DFT results

Ti<sub>3</sub>RhCo<sub>2</sub> intermetallic [P4/mmm]; HSE06; calculated E<sub>gap</sub> 0.00 eV